{"compound": "trigonal Sb3TeBr7", "space_group": "P3m1", "method": "vdW-DF3-opt2", "cell volume per atom [Å³ per atom]": 33.2}
{"compound": "triclinic Ta11O2", "space_group": "P1", "method": "r2SCAN", "cell volume per atom [Å³ per atom]": 16.1}